| formula | space group | method | electronic DOS at the Fermi energy [per eV per atom] |
|---|---|---|---|
| cubic La₄NiIn₁₂ | Im-3m | r2SCAN meta-GGA | 0.26 |
| tetragonal Ca₂LaMn₂O₇ | I4/mmm | r²SCAN+U | 0.066 |
| cubic AgMn₇O₁₂ | Im-3 | r²SCAN+U | 0.19 |
| rhombohedral CuPt₃O₈ | R-3m | r²SCAN+U+rVV10 | 0.010 |
| orthorhombic BaCo₂Sn₈ | Cccm | r2SCAN meta-GGA | 0.43 |
| hexagonal LaNi₃CuAl | P-6m2 | r2SCAN meta-GGA | 0.45 |
| tetragonal Sc₂MgAu | P4/mmm | r2SCAN meta-GGA | 0.28 |
| Y3Ru3Ge2Si | P-62m | r2SCAN meta-GGA | 0.28 |
| hexagonal Ba₃Zn₂Al₄ | P-6m2 | r2SCAN meta-GGA | 0.54 |
| tetragonal CaCoIrAs₂ | I-4m2 | r2SCAN meta-GGA | 0.35 |
| Sc8Fe2Al | C2/m | r2SCAN meta-GGA | 0.64 |
| orthorhombic Sr₂CoFeO₆ | Cmmm | r²SCAN+U | 0.15 |
| orthorhombic Ti₆NbNi₅ | Cmmm | r2SCAN meta-GGA | 0.90 |
| Rb2AgPdF6 | Fm-3m | r2SCAN meta-GGA | 0.14 |
| triclinic NiPd₇Cu₄ | P-1 | r2SCAN meta-GGA | 0.57 |
| monoclinic Zr₂CuZn₂ | C2/m | r2SCAN meta-GGA | 0.73 |